Simulation summary

| Crystal | Symmetry | System | Functional | V/N [A^3/atom] |
|---|---|---|---|---|
| HfFeSn | F-43m, No. 216 | - | r2SCAN | 20.1 |
| Li5MgAlSn | R3m | no spin | r2SCAN | 18.2 |
| TiTaIrPt5 | P4/mmm, No. 123 | - | r2SCAN | 15.2 |
| Th3Ru | Pnma, No. 62 | - | r2SCAN | 28.4 |
| CdBe2Br6 | Pmm2, No. 25 | - | rev-vdW-DF2 | 26.8 |
| CsBrF4 (cesium tetrafluorobromate) | Immm, No. 71 | - | r2SCAN | 19.7 |
| CaRhSi2 | Cmcm | - | r2SCAN | 18.1 |
| chalcopyrite lithium gallium telluride | - | - | r2SCAN | 30.0 |